β-Si3N4(0001) with 6.0 NH2 and 6.0 NH per nm², after 4.0 exchanges per nm² of NH2 for F, one impact of a neutral 50 eV Ar atom, incident along the normal, aimed at a point 0.1 Å from the highest Si atom, on a line that passes 0.54 Å from H 0.8 Å above the top and 0.95 Å from N at the top, slab at 0 K
functional: r2SCAN molecular dynamics
remark: one trajectory, not a mean
maximum N recoil energy in the slab: 11.25 eV
maximum H recoil energy in the slab: 5.88 eV
maximum F recoil energy in the slab: 1.96 eV

Ge, substitutional Cu, at the measured lattice, charge -2, spin 1/2, about Cs symmetry, nucleus: Ge with 4 Ge at 2.45 Å, 4.09 Å from the atom with the most spin, mean of 3 alike
functional: HSE
remark: probably depends on the cell's size; sensitive to the k-mesh; the isotropic part lacks core polarization
a_iso(⁷³Ge): -4.59 MHz
⁷³Ge dipolar hyperfine constant T (A∥ = a_iso + 2T): -1.20 MHz

[RuO2(C4H4O6)(H2O)]⁰(aq), trigonal bipyramidal, triplet, ligand bound by 1 alcohol O and 1 carboxyl O, protonated at alcohol O and carboxyl O; ligand, in any protonation state: L-tartrate
functional: ωB97M-V/SMD//B3LYP-D4 with no outer waters
HOMO energy level (E_HOMO): -10.336 eV
E(LUMO) (may correspond to a diffuse state): -2.241 eV
solvation energy from a continuum solvent model: -166.3 kJ/mol
μ: 14.23 D

rhombohedral LaAlO3 (R-3c), Be on La's site, with the pure elements as reservoirs
functional: HSE
remark: a hybrid suits this metal reservoir poorly; not checked against measurements
energy of defect formation with the Fermi level at the gap centre: 5.10 eV
energetically most favorable charge state, Fermi level halfway between VBM and CBM: -1 e
defect formation energy of the +1 charge state for EF at the valence band edge: 6.53 eV
defect formation energy of the -1 charge state for EF at the valence band edge: 7.84 eV

cubic Sc2O3 (#206), Sc-site Ta, on the 24d site with 6 O neighbours at a mean 2.12 Å
functional: r²SCAN
QTAIM charge of the Ta atom with the defect in the +2 charge state: 3.01 e
QTAIM charge of the Ta atom with the defect in the +1 charge state: 2.66 e
QTAIM charge of the Ta atom with the defect in the 0 charge state: 2.23 e
QTAIM charge of the Ta atom with the defect in the -1 charge state: 1.82 e
QTAIM charge of the Ta atom with the defect in the -3 charge state: 1.27 e

Cl2 adsorbed on the bare (100) facet of Cu, coverage 0.99 per nm², reacted: split into 2 × Cl (on Cu), 1 Cl-Cl bond opened
functional: r2SCAN+rVV10
d_min(Cl_ads-Cu_surf): 2.44 angstrom

clean Si-Co-Si trilayer-terminated CoSi2(111), surface Si atom (bonded to 4 Co, and to Hf of the adsorbate; 1.5 Å below the adsorbate-free surface's top heavy atom) beside intact adsorbed HfCp(NMe2)3, coverage 0.91 per nm²
functional: RPBE ΔSCF on r2SCAN+rVV10 geometries
remark: its lab check passed, but had no case like this; partly dissociated, with a bond stretched by over 18%
Si 2p3/2 BE (vs. EF, one-point calibration to experiment): 99.47 eV
binding energy offset of the silicon 2p3/2 photoemission peak from the substrate's own peak: -0.03 eV

amorphous In-Zn mixed oxide with a molar In-to-Zn ratio of 2:1, Zn atom (bonded to 4 O; 2.96 Å from the defect) at an O vacancy holding two H (charge +2; as one H on metal and a hydroxyl; the missing O was bonded to 1 In and 2 Zn; nearest metals Zn at 1.7 Å, In at 2.1 Å, Zn at 2.5 Å, In at 3.4 Å and In at 3.5 Å)
functional: r²SCAN
remark: such values missed their lab check; a learned potential made the glass
QCC C_Q for Zn-67: -26.5 MHz
EFG tensor asymmetry: 0.23

α-cristobalite SiO2(101) surface with 4.9 single silanol groups per nm², band of the bend of OH bonded to Si (mixed with the Si-O stretch of OH bonded to Si; motion of the slab's own bonds; one mode per cell) at the reacting site before the step O-H* + Hf(NEt2)4 → O-Hf(NEt2)3* + HNEt2, 1.6 nm² cell
functional: GGA-PBEsol
remark: not checked against measurements; rough, from few k-points
IIR per cell (in-plane, x + y): 110 km/mol

4H-SiC (#186), C-site N adjacent to a C antisite on the Si site, 4H polytype, charge 0, spin 1/2, on the hexagonal site of C and the quasi-cubic site of Si, about Cs symmetry, nucleus: Si with 4 C at 1.88 to 1.91 Å, 2.66 Å from the atom with the most spin
functional: HSE
remark: the isotropic part lacks core polarization
isotropic hyperfine constant a(²⁹Si): -58.5 MHz
A_dip(²⁹Si) (A∥ = A_iso + 2A_dip): -3.86 MHz

anatase TiO2 with 2 In for Ti and 1 Mo for Ti in 16 formula units, lowest arrangement found, stress-free, space group C2
functional: r2SCAN+rVV10
remark: not checked against measurements
length of the shortest cell axis: 3.802 angstrom
middle value of the three lattice constants: 3.802 angstrom
largest unit cell length: 9.792 angstrom
formula-unit volume: 35.38 Å^3
Δr_max from ideal atomic positions: 0.18 angstrom

MoN (Pnma), Hf on Mo's site, rich limits set by the pure elements or spontaneous vacancies, ignoring other compounds
functional: r²SCAN
remark: not checked against measurements; the perfect host can distort, which makes this less sure
dissolution energy of Hf from bulk Hf (Mo-rich): -1.94 eV
dissolution energy of Hf from bulk Hf (N-rich): -2.97 eV

amorphous In-Ga-Zn oxide (In:Ga:Zn = 1:2:1), O atom (bonded to 1 In and 2 Ga; 3.06 Å from the defect) at interstitial H (charge -1; as H on metal; nearest metals Ga at 1.5 Å, Ga at 2.6 Å, Ga at 2.8 Å, Ga at 3.4 Å and Zn at 3.4 Å)
functional: r²SCAN
remark: such values missed their lab check; a learned potential made the glass; usually not the lowest form at this charge; includes a lasting rearrangement of the glass
nuclear quadrupole coupling constant C_Q of ¹⁷O: 5.08 MHz
EFG tensor asymmetry: 0.80

bixbyite In2O3, O-site N, net spin 1 μB at charge +2 and 0 μB at charge +1
functional: DD-r2SCAN
remark: one charge is never the lowest (negative U); the host also self-traps holes; such barriers missed their lab check, and real ones can be far lower
classical hole-capture energy barrier from the crossing of the configuration-coordinate curves, initial charge +1: 0.16 eV
Marcus activation energy for hole capture by the defect in charge state +1: 0.09 eV

Cl at the symmetric (11-24)[1-100] tilt GB in Ru (hcp), substituting for Ru, 3.1 solute atoms per nm²
functional: r²SCAN
minimum Cl-Ru internuclear distance: 2.30 angstrom
Bader charge on the chlorine solute: -0.55 e
solute-induced expansion normal to the boundary (relative to the clean boundary): 0.02 angstrom

clean anatase TiO2(101) surface, W atom (bonded to 6 C) of intact adsorbed W(CO)6, coverage 0.86 per nm²
functional: r2SCAN on r2SCAN+rVV10 geometries
Bader effective charge of tungsten in the ground state: 1.57 e
final-state Bader charge of W, including the core-hole charge: 1.32 e
screening electrons gained by the adsorbate with the core hole (Bader count, which overstates charge transfer): 0.07

shorted FeCAP made of (001)-oriented Pca21 Hf0.5Zr0.5O2 and Mo(110) electrodes, 8 cation planes thick, ordered alloy, bcc Mo strained to fit the film, abrupt single-domain model, polarization counted from cubic fluorite, with 1/2 O removed and 1/2 N added for each outermost cation at its top interface, polarized away from the top interface
functional: LDA on r2SCAN+rVV10 geometries
remark: not checked against measurements
internal electric field along the film normal (positive along the polarization): 0.4 MV/cm

otherwise H-covered Si(001)-2×1, reaction GeH3SiH3(g) → GeH3* + SiH3* (dissociative adsorption) at neighbouring atoms of two dimers in one row (bare Si and bare Si), 2.36 nm² cell
functional: rev-vdW-DF2//r2SCAN+rVV10
remark: r2SCAN+rVV10 missed its lab check on barriers; other bonds change too; the product isn't quite the equation's
barrier for the reverse reaction: 1.13 eV

amorphous Al2O3 with 7.2 OH per nm², C atom (bonded to 3 H and C; one of 6 alike) of intact adsorbed W(NtBu)2(NMe2)2, coverage 0.45 per nm²
functional: HSE06 ΔSCF on r2SCAN+rVV10 geometries
remark: its lab check passed, but had no case like this; one small patch, and a learned potential made the glass; the surface is metastable, as it has a lower form; at best metastable, as a reacted form is lower
C 1s binding energy (referenced to the vacuum level of the adsorbate-free surface, calibrated to one measured line): 289.95 eV

the gas-phase dissociative ionization e⁻ + Hf(OMe)4(PMe3) → Hf(OMe)4⁺ + PMe3 + 2 e⁻
functional: r2SCAN-D4//ωB97X-D3(BJ)
remark: not checked against measurements
minimum energy thermochemically required for the reaction at 0 K: 9.26 eV

amorphous oxide with a metal composition of In:Ga:Zn = 2:1:2, In atom (with a share of the trapped electrons; neighbours O at 2.16, 2.22 and 2.25 Å; H at 2.29 Å; nearest metal Zn at 2.95 Å; 1.82 Å from the defect) at an O vacancy holding one H (charge -1; as H on metal; the missing O was bonded to 3 In and 1 Zn; nearest metals In at 1.8 Å, In at 2.2 Å, Zn at 2.2 Å, In at 2.3 Å and Zn at 3.7 Å)
functional: r2SCAN ΔSCF
remark: not checked against measurements; a learned potential made the glass; it may ionize in a larger cell; metals trap two of the electrons, and in HSE06 such forms are almost never as stable as charge +1; without the cell's charged background, about 0.2 eV higher per unit of positive charge
In 3d core-level binding energy shift relative to the In average in the defect-free film: -0.58 eV

the reaction Ir(Me-amd)(CO)2* → Ir(CH3NC(CH3)NCH2)(CO)2* + H* on Ir(111) precovered with 5.0 C2H5 per nm², 1.61 nm² cell, Me-amd: N,N'-dimethylacetamidinate
functional: harmonic transition-state theory on RPBE//rev-vdW-DF2
remark: may be too fast, as any rise to the separated fragments isn't counted
log10(reaction probability per collision from the gas) at 300 °C, site blocking by the layer ignored: -33.6

interstitial F in amorphous In-Ga-Zn oxide (In:Ga:Zn = 1:1:2), at a site where it rests at charge -1 as a fluoride ion, with F bonded to Zn at 1.95 Å, Ga at 2.00 Å, Zn at 2.47 Å, Fermi level at the conduction band minimum, against ½F2
functional: HISS
remark: a learned potential made the glass; not checked against measurements; one site in one model
E_f (q = -1): -3.58 eV

acid ionization [Ge(C2O4)2(H2O)2](aq) ⇌ H⁺(aq) + [Ge(C2O4)2(OH)(H2O)]⁻(aq), ligand, in any protonation state: oxalate
functional: ωB97M-V/C-PCM//B3LYP-D4 with no outer waters and a literature proton hydration energy
remark: the same calculation in ωB97M-V/SMD missed its lab check
acid dissociation exponent at 25 °C: -13.7

gas-phase dissociative ionization e⁻ + AsMe2(NEt2) → AsMe(NEt2)⁺ + CH3 + 2 e⁻
functional: r2SCAN-D4//ωB97X-D3(BJ)
remark: not checked against measurements
minimum energy thermochemically required for the reaction at 0 K: 8.53 eV

amorphous In-Ga mixed oxide with a molar In-to-Ga ratio of 3:1, In atom (bonded to 5 O at 2.01 to 2.24 Å), defect-free, quenched sample 7
functional: LAK on r2SCAN geometries
remark: such values missed their lab check, which had only other elements; a learned potential made the glass; the sign means little, as η is near 1
¹¹⁵In NMR quadrupolar coupling parameter C_Q: 262 MHz

bare β-Ga2O3 (010) surface, surface Ga atom (bonded to 3 O, and to F of the adsorbate; 0.3 Å below the adsorbate-free surface's top heavy atom; one of 2 alike) beside reacted SiF4 (split into F3Si (on Ga and O) and F (on Ga)), coverage 0.73 per nm²
functional: PBEsol ΔSCF on r2SCAN+rVV10 geometries
remark: its lab check passed, but had no case like this; the surface is metastable, as it has a lower form; its calibration, in a metal, may not carry over; other products may be lower
Ga 2p3/2 binding energy (referenced to the vacuum level of the adsorbate-free surface, calibrated to one measured line): 1123.38 eV

a (110) superlattice of perovskite BaTiO3 and CaTiO3, 1 and 1 cation planes in turn, stress-free, space group Amm2, pseudocubic axes a ≤ b, single domain at 0 K and fixed strain
functional: r2SCAN+rVV10 with PBEsol's Born charges and ε∞
remark: this method missed its lab check; functionals give different forms of the perovskite cell; the cell is polar, so this may be a frozen ferroelectric's response
⟨εs⟩: 37.4
out-of-plane static dielectric constant: 33.0
static dielectric constant along a: 46.4
static dielectric constant along b: 16.7
static dielectric tensor component εcc: 49.2

monoclinic HfO2, O vacancy adjacent to an O vacancy, on the O site with 4 Hf neighbours at a mean 2.20 Å and the O site with 4 Hf neighbours at a mean 2.20 Å, net spin 0 μB at charge -2 and 1 μB at charge -3
functional: r²SCAN
remark: the spin is unsure; one charge would lose its carrier to a band; such barriers missed their lab check, and real ones can be far lower
classical electron capture barrier at charge -2 from the configuration coordinate diagram: 0.22 eV
ΔEb for e⁻ capture (Marcus), initial charge state -2: 0.22 eV

the gas-phase protolysis PtHCl(CO)2 + H2 → PtH2(CO)2 + HCl
functional: ωB97X-D3(BJ)
r_Pt–H (new bond in product 1): 1.60 angstrom
Mayer's bond order for the new platinum-hydrogen bond in the first-listed product: 0.85
Hirshfeld partial charge on the Pt atom of the first product: 0.11 e
distance between the newly bonded H and Cl atoms in the second product: 1.28 angstrom
Mayer's bond order for the new hydrogen-chlorine bond in the second-listed product: 0.99

SiHCl2 adsorbed on Si-terminated TaSi2(10-12) precovered with 6.5 I per nm², 1.53 nm² cell
functional: optB88-vdW//rev-vdW-DF2
remark: the same calculation in rev-vdW-DF2 missed its lab check on clean surfaces; the surface itself rearranges; the layer rearranges into a higher form than its reference, and a lower one may exist; an adsorbed state may be short-lived; the search may have missed a lower arrangement of the layer
formation energy taking HCl(g), SiH4(g) and H2(g) as reference states: -1.13 eV
change in adsorption energy relative to the clean surface (positive = weaker binding): 1.34 eV

substrate-free ultrathin film of anatase-type TiO2 (parent space group I41/amd, (101) orientation, 6 cation layers), 2×1 cell, bare, doped with 1 La for Ti and 1 interstitial H per 39 Å² cell, dopants in the outermost cation layer
functional: r2SCAN+rVV10
remark: not checked against measurements
mean bond-vector displacement upon doping in cation plane 1 from the face nearest the dopants: 0.37 angstrom
mean bond-vector displacement upon doping in cation plane 2 from the face nearest the dopants: 0.10 angstrom
mean bond-vector displacement upon doping in cation plane 3 from the face nearest the dopants: 0.04 angstrom
mean bond-vector displacement upon doping in cation plane 4 from the face nearest the dopants: 0.02 angstrom
mean bond-vector displacement upon doping in cation plane 5 from the face nearest the dopants: 0.01 angstrom
mean bond-vector displacement upon doping in cation plane 6 from the face nearest the dopants: 0.01 angstrom